{"formula": "CsNaPbTe2", "sg": "I-4m2", "xc": "DFT-HSE06", "calculated electronic band gap [eV]": 0.9}
{"formula": "manganese(III) arsenate", "sg": "P-1", "xc": "r2SCAN+U", "calculated electronic band gap [eV]": 1.6}
{"formula": "K2TiO3", "sg": "Cmc21", "xc": "DFT-PBE", "calculated electronic band gap [eV]": 3.8}
{"formula": "lutetium oxide chloride", "sg": "P4/nmm", "xc": "GW (G0W0 from r2SCAN)", "calculated electronic band gap [eV]": 7.2}